Task: estimate the SevenNet-0 (machine-learned potential) result for Fe$_{3}$Co$_{2}$Ni$_{7}$ in C2.
Answer: G$_{Hill}$ 50.46 GPa, Hill-averaged Young's modulus 137.4 GPa, ν (Hill average) 0.361, longitudinal sound velocity v$_{l}$ (polycrystalline) 5.158 km s⁻¹, aggregate shear-wave velocity V$_{S}$ 2.405 km s⁻¹ and Debye temperature from elastic constants 362.1 K

Task: estimate the PBEsol+SOC result for a Co substitutional on Rh in Sr$_{3}$RhN$_{3}$ in P6$_{3}$/m (sublattice concentration 1/4).
Answer: density of electronic states g(E) within roughly 0.4 eV on either side of the Fermi level 0.694 states/eV per atom, total spin magnetic moment of the cell 0.053 μB and maximum site-projected spin moment 0.012 μB

Q: What does HSE give for Cu2CdI4 in Fmm2?
A: The ρ$_{calc}$ is 5.145 g/cm^3, the mean nearest-neighbour (NN) spacing is 2.674 Å and the average distance between Cu and its 4 nearest neighbours is 2.650 Å.

Task: estimate the MS0 result for the (100) surface of In5GaP6 in C2 (12.3 Å film).
Answer: conduction band minimum below the vacuum level 3.78 eV

Q: What does PET-OMat-S (machine-learned potential) give for Ti$_{6}$C$_{5}$ in C2/m?
A: The average volume per atom is 11.2 Å3/atom.

Task: estimate the r²SCAN result for a thin (001)-oriented layer of IrBiO$_{4}$ (≈7-Å-thick layer with the outermost Bi substituted by P, indices in the ordered crystal's lattice basis).
Answer: IP 7.28 eV

Task: estimate the r2SCAN+rVV10 result for a (010)-oriented CsHO surface in Pnma (slab thickness = 8.6 Å).
Answer: IP 3.38 eV

Task: estimate the GGA-PBEsol result for neutral antisite Ir on the U sublattice in U$_{2}$IrC$_{2}$ in I4/mmm (pure-element reservoirs, 25-atom supercell).
Answer: formation energy E$_{f}$ 2.28 eV